Calculated properties

Ga<sub>2</sub>O<sub>4</sub>Zn spinel, gap: HSE06, wavelength: 589, thickness: 500 by r2SCAN with independent particles and HSE06's gap, where absorption reaches 1 per μm (remark: by direct transitions alone, 0.21 eV above the indirect gap) => threshold energy hν for an absorption coefficient of 1 per micron 4.69 eV
Ga<sub>2</sub>SSe<sub>2</sub> [Imm2, #44], (130) facet by r2SCAN+rVV10 => surface energy σ 0.54 J m-2
wurtzite-stannite CdCu<sub>2</sub>GeS<sub>4</sub> [Pmn2<sub>1</sub>, #31] by DFT (r2SCAN) => highest piezoelectric coupling k² for thickness-longitudinal vibration 0.7 %, piezoelectric charge coefficient d<sub>33</sub> along the direction of its maximum 3.4 pC/N, highest longitudinal piezoelectric stress constant 0.30 C/m2, largest transverse piezoelectric stress coefficient e<sub>31</sub>,f of a film clamped in plane 0.30 C/m2, maximum longitudinal piezoelectric voltage coefficient 35.6 mV m/N, maximum piezoelectric energy-harvesting FOM (e<sub>31</sub>,f)²/(ε_0ε_r) 1.0 GPa
AgInMgSe<sub>3</sub> [C222, #21] by DFT (r2SCAN) => E<sub>form</sub> -0.84 eV atom⁻¹
NiAu3 [P4/mmm] by r2SCAN+rVV10 => maximum local magnetic moment 0.54 μ_B, magnetization 0.00 T, absolute DOS spin polarization at E<sub>F</sub> 0.00 %, energy change from FM to the most stable non-FM ordering -14 meV per magnetic atom
Br<sub>2</sub>Ni<sub>5</sub>O<sub>12</sub>Se<sub>4</sub> [P-1, #2] by r2SCAN+DMFT at 600 K with no U on the anions => solar-weighted absorptance of a 200 nm layer from dynamical mean-field theory 0.1 %, DMFT absorption coefficient at 633 nm 0.0 per μm, DMFT reflectance at 633 nm 12 %
ullmannite-type NiSbSe by DFT (r2SCAN) => phonon-limited resistivity at 300 K along the most conductive direction (r2SCAN) 31.30 uOhm cm, ratio of the largest to the smallest principal resistivity calculated with r2SCAN 1.00, phonon contribution to the resistivity at 77 K (Ziman formula, r2SCAN meta-GGA) 4.90 uOhm cm, temperature coefficient of the phonon-limited resistivity at 300 K in r2SCAN 0.361 % per K, Drude relaxation time at 300 K (r2SCAN) 18.0 fs, intraband plasma energy at the r2SCAN level 2.94 eV
Hf2Cr3Si [P63/mmc] by DFT (r2SCAN) => maximum local magnetic moment 1.81 μ_B, magnetization 0.00 T, absolute DOS spin polarization at E<sub>F</sub> 0.00 %, energy change from FM to the most stable non-FM ordering -20 meV per magnetic atom
AuS<sub>2</sub>Sc [R-3m, #166] by DFT (r2SCAN) => crystallographic density D<sub>x</sub> 5.59 g/cc, signed distance to the hull of all other phases (positive above) 24 meV/atom, cohesive energy of the solid 4.73 eV atom⁻¹
Ag<sub>2</sub>CdPbSTe<sub>3</sub> [Cm, #8], (20-1) facet by r2SCAN+rVV10 => surface energy σ 0.37 J m-2
alpha-Sr2VO4 [I4/mmm], u: 3.1, j: 0.48, bands: r2scan, kelvin: 600 by r2SCAN+DMFT on the frontier bands at 600 K with U = 3.1 eV and J = 0.48 eV, paramagnetic => single-axis long-lived local moment of the paramagnetic phase with the frontier bands treated in DMFT 0.6 μ_B
BeCdSn2As4 [I-42m] by r2SCAN+rVV10 => r2SCAN Boltzmann-transport lattice thermal conductivity κ<sub>l</sub> along the best-conducting direction at 300 K 14.97 W/(m·K), gain in phonon thermal conductivity at 300 K on removing isotope scattering (r2SCAN with a dispersion correction) 4.0 %
Au<sub>3</sub>O<sub>19</sub>Ta<sub>6</sub>V [P6<sub>3</sub>/m, #176] by r2SCAN+rVV10 => E<sub>form</sub> -2.51 eV atom⁻¹
MgCd3S4 [P-43m] by r2SCAN+rVV10 => E<sub>form</sub> -1.00 eV atom⁻¹
chalcopyrite AgGaS<sub>2</sub> by ensemble Monte Carlo (on r2SCAN's valleys corrected by HSE06) => drop in electron drift velocity from its peak to its value at twice the peak field 36 %, peak electron drift velocity 1.94 10⁷ cm/s, field required for 90% of maximum electron velocity 39 kV/cm, electron drift mobility in the field direction from Monte Carlo simulation 700 cm²/(V s), electron peak-velocity field 52 kV/cm, ensemble-averaged electron energy at a field strength of 100 kV/cm 0.846 eV
calcite-type BInO<sub>3</sub> [R-3c, #167] by DD-r2SCANH with spin-orbit coupling => theoretical energy band gap 6.28 eV; vs measured: band gap 5.3 eV (calcite type, powder)
Ti4ZnIn3 [P4/mmm] by DFT (r2SCAN) => bulk modulus B<sub>0</sub> 103 GPa
F<sub>6</sub>NO<sub>2</sub>Ta [Cmmm, #65] by hybrid DFT (HSE06) => theoretical energy band gap 6.06 eV
Ag<sub>2</sub>HgO<sub>2</sub> [P4<sub>3</sub>2<sub>1</sub>2, #96], gap: HSE06, wavelength: 1550, thickness: 500 by an independent-particle absorption spectrum (r2SCAN, shifted to HSE06's gap) => theoretical blueshift of the optical absorption onset from the electronic band gap 0.79 eV, n at 1550 nm 2.59, birefringence at 1550 nm 0.183
GeS<sub>3</sub>Sc<sub>4</sub> [I4/mmm, #139] by DFT (r2SCAN) => crystallographic density D<sub>x</sub> 3.90 g/cc, signed distance to the hull of all other phases (positive above) -6 meV/atom, DOS at the Fermi level 0.37 per eV per atom
Ho2O2(SO4) [C2/c] by r2SCAN+rVV10 (remark: 4f moments left out) => net spin moment 0.00 μ_B/atom
zinc-blende Ge<sub>0.5</sub>Si<sub>0.5</sub> by r2SCAN+rVV10 => crystallographic density D<sub>x</sub> 3.95 g/cc, signed distance to the hull of all other phases (positive above) 13 meV/atom, cohesive energy of the solid 4.43 eV atom⁻¹
FeN<sub>2</sub>Zr<sub>4</sub> [Cmcm, #63], compare: mixture by LDA against the same mixture relaxed again => ΔE<sub>LDA</sub> vs. competing-phase mixture 1 meV/atom
CrB-type BW, (150) facet by r2SCAN+rVV10 => electron work function 4.81 eV